crystal	space group	case	theory	remark	result
hexagonal PPdSr	P-6m2	-	rMS-RPBEl	-	density of electronic states g(E) within roughly 0.2 eV on either side of the Fermi level 0.394 states/eV per atom; average v_F 6.749 10⁵ m/s
trigonal C2Ge2Nb3Ti	P3m1	-	HSE06	-	density of electronic states g(E) within roughly 0.2 eV on either side of the Fermi level 0.387 states/eV per atom
monoclinic Br2I2MoO	C2/m	-0.75% biaxial strain in the (001) plane	r2SCAN+rVV10	-	density of electronic states g(E) within roughly 0.2 eV on either side of the Fermi level 0.296 states/eV per atom; strain energy 1.471 meV per atom; mean in-plane stress (negative in compression) -1.094 GPa
cubic Co7Cu	Fm-3m	-	GGA-PBEsol	doubtful	density of electronic states g(E) within roughly 0.2 eV on either side of the Fermi level 1.126 states/eV per atom
Mg2La2Cu2Si3Ge	C2	-	vdW-DF-cx	-	density of electronic states g(E) within roughly 0.2 eV on either side of the Fermi level 0.406 states/eV per atom
tetragonal Al3Ti4	I4/mmm	-	vdW-DF-cx	-	density of electronic states g(E) within roughly 0.2 eV on either side of the Fermi level 1.064 states/eV per atom
tetragonal CuInRu	P4/nmm	-	GGA-PBEsol	-	density of electronic states g(E) within roughly 0.2 eV on either side of the Fermi level 0.638 states/eV per atom; shear modulus (VRH average) 65.20 GPa; modulus of elasticity (Hill average) 172.4 GPa; elastic tensor component C11 251.9 GPa; elastic tensor component C12 116.4 GPa; elastic tensor component C13 134.6 GPa
MgWRh2	P4/mmm	+4.5% biaxial strain in the (100) plane	GGA-PBEsol	-	density of electronic states g(E) within roughly 0.2 eV on either side of the Fermi level 0.690 states/eV per atom; mean in-plane stress (negative in compression) 12.60 GPa
cubic Mn2NbV	Fm-3m	-	r2SCAN+rVV10	-	density of electronic states g(E) within roughly 0.2 eV on either side of the Fermi level 0.345 states/eV per atom
hexagonal CNNb2	P63/mmc	-	GGA-PBEsol	-	density of electronic states g(E) within roughly 0.2 eV on either side of the Fermi level 0.368 states/eV per atom
orthorhombic CGe5Si2	Cmm2	at 8 GPa	GGA-PBEsol	-	density of electronic states g(E) within roughly 0.2 eV on either side of the Fermi level 0.065 states/eV per atom
tetragonal Pd6WZn	P4/mmm	-	LDA	-	density of electronic states g(E) within roughly 0.2 eV on either side of the Fermi level 0.383 states/eV per atom